DFT results

Q: What does DFT (r2SCAN) give for tetragonal Ir4Zn5 intermetallic (I4/mmm, #139)?
A: The density of states at the Fermi level is 0.53 per eV per atom.

Task: estimate the DFT (r2SCAN) result for tetragonal BaSrGa2Al2 intermetallic (P4mm, #99).
Answer: partial DOS of Ba 5d states at EF per eV and Ba atom 0.18, partial DOS of Sr 4d states at EF per eV and Sr atom 0.15, partial DOS of Ga 4s states at EF per eV and Ga atom 0.009, partial DOS of Ga 4p states at EF per eV and Ga atom 0.14 and partial DOS of Al 3p states at EF per eV and Al atom 0.10